r²SCAN run on orthorhombic NiHf8Te6 (space group Pmmn) finished: formation energy = -0.7 eV/atom
r2SCAN+rVV10 run on rhombohedral KTlB2Br8 (space group R-3) finished: formation energy = -0.9 eV/atom
r²SCAN run on tetragonal Ti3Ge (space group I-4) finished: formation energy = -0.5 eV/atom
r²SCAN run on monoclinic ScAu4In (space group C2/m) finished: formation energy = -0.5 eV/atom
r²SCAN run on rhombohedral Ni3AuSi6 (space group R-3m) finished: formation energy = -0.3 eV/atom
r2SCAN+rVV10 run on tetragonal Cs2YbCdBi2 (space group P-4m2) finished: formation energy = -0.7 eV/atom
r²SCAN run on CuNi3Sn2S8 (space group Imm2) finished: formation energy = -0.5 eV/atom
r²SCAN run on monoclinic FePa2S6 (space group P2_1/c) finished: formation energy = -1.5 eV/atom
r²SCAN run on trigonal CaMgZn2Ga2 (space group P-3m1) finished: formation energy = -0.3 eV/atom
r2SCAN+rVV10 run on orthorhombic BaPdScSe3 (space group Pnma) finished: formation energy = -1.7 eV/atom
r2SCAN+U run on orthorhombic Na2CuMnF8 (space group Cmmm) finished: formation energy = -2.6 eV/atom
r²SCAN run on rhombohedral K2Cd(TeO3)2 (space group R-3m) finished: formation energy = -1.4 eV/atom
r²SCAN run on orthorhombic KTlCa2F8 (space group Pmmm) finished: formation energy = -3.3 eV/atom
r²SCAN run on orthorhombic NdMnSi2 (space group Cmcm) finished: formation energy = -0.6 eV/atom
r2SCAN+rVV10 run on orthorhombic BiSn2Te3 (space group Immm) finished: formation energy = -0.2 eV/atom
r2SCAN+rVV10 run on monoclinic RbTl3Ce2S6 (space group C2/m) finished: formation energy = -1.4 eV/atom
r²SCAN run on cubic Ba2LaBiO6 (space group Fm-3m) finished: formation energy = -2.6 eV/atom
r²SCAN run on orthorhombic LaHf2F11 (space group Ibam) finished: formation energy = -4.2 eV/atom
r2SCAN+U+rVV10 run on Rb2LiNiCl6 (space group P-3m1) finished: formation energy = -1.6 eV/atom
r2SCAN+rVV10 run on monoclinic C14H19NO4S (space group P2_1) finished: formation energy = -0.3 eV/atom
r²SCAN run on orthorhombic Ca2Pt9Al16 (space group Immm) finished: formation energy = -1.0 eV/atom
r²SCAN run on RhAu5Zn6 (space group Immm) finished: formation energy = -0.3 eV/atom
r²SCAN run on tetragonal Y4Rh3Ir (space group P4/mmm) finished: formation energy = -0.9 eV/atom
r2SCAN+U run on monoclinic Na2TlMoF6 (space group P2_1/c) finished: formation energy = -2.7 eV/atom